{"formula": "InCuSiTe4", "sg": "No. 82", "xc": "r2SCAN+rVV10 and r2SCAN", "C11 [GPa]": 53.8, "C12 [GPa]": 18.5, "C13 [GPa]": 30.0, "C33 [GPa]": 46.5, "C44 [GPa]": 28.0, "C66 [GPa]": 19.1}
{"formula": "Ga-1212 GaCu2EuSr2O7", "xc": "r²SCAN", "remark": "may be too low, without LO-TO splitting", "phonon cut-off frequency ν_max [cm-1]": 686}
{"formula": "olivine-type YNaGeO4", "case": "free carriers (electrons)", "xc": "HSE06 + spin-orbit coupling", "S (900 K, doping 1e+18 cm⁻³) [μV/K]": -535, "S (900 K, doping 1e+19 cm⁻³) [μV/K]": -338, "S (900 K, doping 1e+20 cm⁻³) [μV/K]": -157}
{"formula": "La3SbN2", "sg": "No. 59", "xc": "r²SCAN", "La-projected mean phonon frequency [cm-1]": 114, "Sb-projected mean phonon frequency [cm-1]": 90, "N-projected mean phonon frequency [cm-1]": 361}